Calculated properties

1. beta-silicon carbide, substitutional yttrium on the carbon site (Y_{C}): DFT-r2SCAN nearest-neighbour Y–Si distance, charge state 0 2.45 angstrom, Δr(Y) from the lattice site, q = 0 0.95 angstrom
2. diamond cubic silicon [Fd-3m], substitutional yttrium dopant (Y_{Si}): DFT-HSE06 nearest-neighbour Y–Si distance, charge state +1 2.70 angstrom, Δr(Y) from the lattice site, q = +1 1.04 angstrom, nearest-neighbour Y–Si distance, charge state 0 2.70 angstrom, Δr(Y) from the lattice site, q = 0 1.03 angstrom, nearest-neighbour Y–Si distance, charge state -1 2.72 angstrom, Δr(Y) from the lattice site, q = -1 1.03 angstrom